Calculated properties

Task: estimate the RPBE//rev-vdW-DF2 result for Mo(NH3)Br4 on Mo/N-terminated β-Mo2N(001) (remark: the same calculation in rev-vdW-DF2 missed its lab check).
Answer: formation energy (against Mo(s), HBr(g), NH3(g) and H2(g)) -5.37 eV

Q: What does ωB97M-V//ωB97X-D3(BJ) give for gaseous SiFI2 (name: fluorodiiodosilyl radical)?
A: The adiabatic ionization energy is 7.52 eV.